Calculated properties

Zr2FeSi2 (C2/m), -0.5% uniaxial strain along [001]
functional: hybrid DFT (HSE06)
density of electronic states g(E) within roughly 0.2 eV on either side of the Fermi level: 0.282 states/eV per atom
strain energy Es: 0.289 meV per atom
axial stress under uniaxial loading (tensile positive): -1.319 GPa